First-principles data

| Crystal | Symmetry | Method | Result |
|---|---|---|---|
| tetragonal Lu₂MnO₂Se₂ | P-4m2 | DFT (r2SCAN) | Mn quadrupolar coupling constant CQ (absolute value) 16.1 MHz; highest nuclear quadrupole resonance frequency of manganese 4.83 MHz; Se-site Vzz 7.68 ×10²¹ V/m²; η of the EFG at Se 0.74 |
| monoclinic Ag₃US₄ | P2/c | hybrid DFT (HSE06) | theoretical energy band gap 0.9 eV |
| rhombohedral Ba₂AuO₂Br | R-3m | r2SCAN+rVV10 | m*_DOS (electrons) 1.9 m_0; effective conduction band density of states (300 K) 6.4e+19 cm⁻³; CB1–CB2 separation 1.65 eV; mh* 7.7 m_0; mh* (DOS) 19 m_0; 300 K effective density of valence-band states NV 2.2e+21 cm⁻³ |
| triclinic C₁₂H₁₂CoN₁₀O₁₀S₂ | P-1 | r2SCAN+rVV10 | magnetic moment at the Co site 2.56 Bohr magnetons |